DFT results

1. Au adatom on free-standing monolayer 2H-MoTe2: hybrid DFT (HSE06) (remark: not checked against measurements) formation energy when neutral (from fcc Au) 2.12 eV
2. Ge on S's site in free-standing monolayer 2H-WS2: r2SCAN+rVV10 (remark: a lower bound, as the guest's own compounds aren't counted; not checked against measurements) formation energy when neutral (W-rich, with Ge from diamond-structure Ge) 2.52 eV, formation energy when neutral (S-rich, with Ge from diamond-structure Ge) 3.80 eV
3. O_Se defect in a free-standing 2H-WSe2 monolayer: rev-vdW-DF2 (remark: not checked against measurements) formation energy when neutral (from O2 gas and solid Se) -1.84 eV
4. Cr_S defect in a free-standing 2H-MoS2 monolayer: r2SCAN+rVV10 (remark: a lower bound, as the guest's own compounds aren't counted; not checked against measurements) formation energy when neutral (Mo-rich, with Cr from bcc Cr) 2.39 eV, formation energy when neutral (S-rich, with Cr from bcc Cr) 3.78 eV
5. niobium on the boron site in freestanding monolayer h-BN: r2SCAN+rVV10 (remark: depends on the cell's size; a lower bound, as the guest's own compounds aren't counted; not checked against measurements) formation energy when neutral (B-rich, with Nb from bcc Nb) 6.05 eV, formation energy when neutral (N-rich, with Nb from bcc Nb) 3.36 eV
6. complex of Mo-site vanadium and a neighboring hydrogen adatom in freestanding single-layer 2H-MoSe2: hybrid DFT (HSE06) (remark: the same atoms are lower as another defect; a hybrid suits the metal reservoir poorly; not checked against measurements) formation energy when neutral (from bcc V, H2 gas and bcc Mo) 0.67 eV